| crystal | symmetry | case | theory | largest host-atom relaxation distance [Å] |
|---|---|---|---|---|
| BaPd₂Ga | Pmmn | neutral Ba self-interstitial (Baᵢ), 32-atom simulation cell | DFT (r2SCAN) | 0.878 |